DFT results

Formula & System & Method & Remark & s-channel spin population in the atom's projector augmented-wave sphere [electrons] & p spin population ρ$_{p}$ inside the atom's PAW sphere [electrons] & d-orbital spin population in the atom's PAW sphere [electrons] \\
\hline
melt-quenched amorphous InGaZnO$_{4}$ (quench rate 3 K/ps) & In atom (neighbours O at 2.07, 2.19, 2.22, 2.29 and 2.38 Å; nearest metal Ga at 2.84 Å; 1.95 Å from the defect) with the most spin in its sphere at an O vacancy (charge +1; the missing O was bonded to 1 In, 1 Ga and 1 Zn; nearest metals Ga at 1.6 Å, Zn at 1.8 Å, In at 2.0 Å, Zn at 3.4 Å and In at 3.4 Å) & DFT-r2SCAN & a learned potential made the glass; this form is never the stable one in HSE06 & 0.077 & 0.049 & 0.009 \\